## Ag4Zn3Al2 [P-1], interstitial neon
DFT (r2SCAN) results
ΔM_tot of the cell on adding one Ne atom: 0.00 Bohr magnetons